r2SCAN meta-GGA run on Ir2NiAgAl4 (Cmmm) finished: energy of formation = -0.66 eV/atom
optB88-vdW run on HfSeTe (P3m1), +3% biaxial strain in the (0001) plane, other dimensions held finished: theoretical band gap = 0.30 eV